Simulation summary

hexagonal TaAu5(10-10) surface (space group P-62m), 4.3 Å thick film / HSE (remark: doubtful: it includes the strain energy of another functional's geometry) / surface energy per unit area: 1.39 J m-2
monoclinic RuCo2Ni2(100) surface (space group C2/m), 3.6 Å thick film / HSE (remark: doubtful: it includes the strain energy of another functional's geometry) / surface energy per unit area: 2.04 J m-2
tetragonal CuAuSn(100) surface (space group I4/mmm), 6.1 Å thick film / MACE-MPA-0 (machine-learned potential) / surface energy per unit area: 0.67 J m-2
tetragonal Nb5Mo4Al(110) surface (space group P4/mmm), 4.6 Å thick film / r²SCAN+SOC (remark: doubtful: it includes the strain energy of another functional's geometry) / surface energy per unit area: 2.51 J m-2
tetragonal Ba4AsP(101) surface (space group P4/mmm), 13.2 Å thick film / r²SCAN+D3(BJ) / surface energy per unit area: 0.48 J m-2
hexagonal UIrSn(10-10) surface (space group P-62m), 6.3 Å thick film / PET-OMat-S (machine-learned potential) / surface energy per unit area: 1.29 J m-2
orthorhombic KZrF5(001) surface (space group Immm), 4.6 Å thick film / SevenNet-l3i5+D3(BJ) (machine-learned potential) / surface energy per unit area: 0.29 J m-2
tetragonal SrRu2SiP(100) surface (space group I4mm), 8.2 Å thick film / optB86b-vdW (remark: doubtful: it includes the strain energy of another functional's geometry) / surface energy per unit area: 1.94 J m-2
orthorhombic InCrO3(100) surface (space group Pnma), 8.0 Å thick film / HISS (remark: not the ground state; doubtful: it includes the strain energy of another functional's geometry) / surface energy per unit area: 1.78 J m-2
TaPd (space group P4/nmm), (110) surface, 11.6 Å film / HSE (remark: doubtful: it includes the strain energy of another functional's geometry) / surface energy per unit area: 2.36 J m-2
orthorhombic Ti3Ga(100) surface (space group Pmmn), 6.9 Å thick film / GGA-PBEsol / surface energy per unit area: 2.08 J m-2
NaLiSeO4 (space group I-4), (100) surface, 10.5 Å film / GGA-PBEsol / surface energy per unit area: 0.30 J m-2
tetragonal Hf3Co2Cu(110) surface (space group P4/mmm), 8.9 Å thick film / r²SCAN / surface energy per unit area: 1.77 J m-2
tetragonal U3Si(101) surface, 7.3 Å thick film / GGA-PBEsol / surface energy per unit area: 2.01 J m-2
orthorhombic BaCuGa2(001) surface (space group Cmcm), 7.1 Å thick film / GGA-PBEsol / surface energy per unit area: 0.96 J m-2
trigonal NaLiZnTe2(11-20) surface (space group P3m1), 6.6 Å thick film / r²SCAN+SOC (remark: doubtful: it includes the strain energy of another functional's geometry) / surface energy per unit area: 0.32 J m-2